r²SCAN run on amorphous indium-gallium oxide (1:5 In:Ga), O atom (neighbours Ga at 1.85 Å (which has 4 O), Ga at 1.91 Å (5 O), In at 2.10 Å (5 O); 3.71 Å from the defect) at an O vacancy holding one H (charge -1; as H on metal; the missing O was bonded to 1 In and 2 Ga; nearest metals Ga at 1.7 Å, In at 1.8 Å, Ga at 2.2 Å, Ga at 3.2 Å and Ga at 3.3 Å) (remark: such values missed their lab check; a learned potential made the glass; metals trap two of the electrons, and in HSE06 such forms are almost never as stable as charge +1; the sign means little, as η is near 1) finished: ¹⁷O quadrupole coupling C_Q (eQV_zz/h) = -3.50 MHz, ηQ = 0.99